DFT results

When OsGaAl [Fdd2] is calculated with QSGW, the calculated energy gap is 0.65 eV.